{"formula": "Cu", "sg": "Fm-3m", "case": "adsorbed O* on the (111) facet, O in an hcp hollow at the {100}-microfaceted (A) step of unreconstructed (557), coordinated to 2 step-edge Cu and 1 terrace Cu, terrace width 12.4 Å, O spacing 7.6 Å along the step", "xc": "DFT (PBEsol)", "remark": "converged only to about 0.04 eV", "WF shift vs. the pristine surface [eV]": 0.39}
{"formula": "Ru", "sg": "P6_3/mmc", "case": "gold as a solute on the (0001) face, Au substituting for a mid-terrace surface Ru atom, one per 8.1 Å of step, close-packed A step (square microfacet), unreconstructed vicinal (01-19) surface, alternating A and B steps, mean terrace width 10.5 Å", "xc": "DFT (PBEsol)", "remark": "converged only to about 0.04 eV", "WF shift vs. the pristine surface [eV]": 0.02}
{"formula": "Mo", "sg": "Im-3m", "case": "solute Sn on the (110) surface, unreconstructed, with the step along [1-11], on the vicinal (5 4 -1) surface with terraces 11.5 Å wide, one Sn per 8.1 Å of step, with Sn in place of a step-edge Mo atom", "xc": "DFT (PBEsol)", "remark": "converged only to about 0.04 eV", "WF shift vs. the pristine surface [eV]": 0.03}
{"formula": "Ni", "sg": "Fm-3m", "case": "adsorbed S* on the (111) facet, unreconstructed stepped (332) surface, 11.3 Å wide terraces, close-packed B steps with triangular microfacets, S adsorbed in fcc hollows at the terrace center every 7.3 Å parallel to the step, each bound to 3 terrace Ni", "xc": "DFT (PBEsol)", "remark": "converged only to about 0.04 eV", "WF shift vs. the pristine surface [eV]": 0.02}